crystal & space group & case & theory & result \\
\hline
GeBi3SbSe7 & No. 156 & - & r²SCAN+rVV10 & unit-cell parameter a 4.089 angstrom; c lattice constant 22.73 angstrom \\
Pt2STe & - & 2D form & DFT-LDA & unit-cell parameter a 3.723 angstrom; distance between the outermost atomic planes 3.841 angstrom \\